DFT results

PBEsol+DMFT predicts that Co substituting for Ca in scheelite-type CaMoO4 in I41/a (10% Co) has a largest persistent d-electron local moment in the paramagnet of 2.946 μB and a maximum short-time (τ = 0) d-shell moment of 2.961 μB.

rVV10 predicts that a two-dimensional structure of Pd5SnTe2 in No. 139 (2-layer slab) has an energy of cleavage of 0.66 J/m2.

DD-r2SCANH gives Li3PSe4 in No. 31 a calculated energy gap of 3.59 eV.

AM05 predicts that a neutral phosphorus antisite on the indium site (PIn) (site 2 of 3) in AlInPSb in No. 25 (24-atom supercell) has a calculated HOMO-LUMO energy gap ΔEHL of 0.000 eV.

HISS predicts that Br3CsIn in No. 148 has a calculated maximum bandgap in the neighbourhood of the Fermi energy of 1.635 eV and a calculated HOMO-LUMO energy gap ΔEHL of 1.635 eV.

PBEsol+DMFT gives MoNb5(010) surface in No. 65 (6.8-Å-thick slab) a calculated energy gap of 0.00 eV.

r2SCAN gives IrPb4 in No. 125 a calculated energy gap of 0.00 eV.

PBEsol gives CHfNNb(11-20) surface in No. 156 (7.8-Å-thick slab) a γ_surf of 3.27 J/m2.

rVV10 predicts that a neutral P vacancy (site 3 of 3) in AsP3 in R3m (64-atom cell) has an average nearest-neighbor outward relaxation at the defect site of 0.073 Å and a max. displacement of host atoms of 0.112 Å.

r2SCAN predicts that Au3Ca2Y2(0001) surface in No. 166 (16.3-Å-thick slab) has a work function of 2.71 eV.

mBEEF predicts that a neutral hafnium vacancy (VHf) (site 1 of 2) in Hf2Pd3Pt3 in No. 194 (32-atom supercell) has a N(E) within ~0.4 eV of EF of 0.490 states/eV per atom.

r2SCAN gives a neutral native oxygen interstitial (O_i) in cubic BaO3Zr (40-atom supercell) a max. displacement of host atoms of 0.713 Å.